[ωB97M-V//r²SCAN+rVV10] amorphous Si3N4 with 4.3 NH2 and 4.3 NH per 100 Å² of surface, HfCl4 adsorbed on a full inhibitor layer of dichlorodimethylsilane (bound by SiMe2Cl2 + H* → SiC2H6Cl* + HCl; 2.6 per nm²), less one molecule per cell,, 1.16 nm² cell (remark: not checked against measurements; one patch of a glass that a learned potential made; the slab has a lower form): molecular adsorption energy (negative if bound) = -1.85 eV
[rev-vdW-DF2//r²SCAN+rVV10] amorphous SiO2 with 4.1 OH per 100 Å² of surface, tricarbonyl(1,3-cyclohexadiene)ruthenium adsorbed on a full inhibitor layer of butylphosphonic acid (bound by BuPO3H2 + OH* → PC4H10O3* + H2O; 3.4 per nm²), less one molecule per cell,, 1.45 nm² cell (remark: not checked against measurements; one patch of a glass that a learned potential made; the slab has a lower form): molecular adsorption energy (negative if bound) = -0.72 eV
[r²SCAN+rVV10] bare tungsten(110), H2O adsorbed on a full inhibitor layer of pyridine (bound by pyridine → C5H4N* + ½ H2; 4.7 per nm²), 1.48 nm² cell (remark: this method missed its lab check on layers' densities and losses): molecular adsorption energy (negative if bound) = -0.36 eV
[rev-vdW-DF2//r²SCAN+rVV10] bare molybdenum(110), MoO2Cl2 adsorbed on a full inhibitor layer of diethyl sulfide (bound by Et2S → C2H5S* + C2H5*; 2.6 per nm²), 1.54 nm² cell (remark: not checked against measurements; the inhibitors move aside, over an unknown barrier): molecular adsorption energy (negative if bound) = -3.47 eV